AlNiPtZn (space group P4mm); r2SCAN meta-GGA; dip position in the reflection spectrum: 440 nm; reflectance at the dip minimum: 39 %
SiYZn (space group I41md); r2SCAN meta-GGA; dip position in the reflection spectrum: 550 nm; reflectance at the dip minimum: 40 %
ordered TiTe1.5Se0.5 (space group Pm); r²SCAN+rVV10; dip position in the reflection spectrum: 600 nm; reflectance at the dip minimum: 32 %
Cu2PdSc4Zn (space group R-3m); r2SCAN meta-GGA; dip position in the reflection spectrum: 430 nm; reflectance at the dip minimum: 32 %